Computed values

r2SCAN gives ZnAlSbTe (R3m) a net spin moment of 0.0 Bohr magnetons per atom.
r2SCAN gives Ti2BN (R-3m) a net spin moment of 0.0 Bohr magnetons per atom.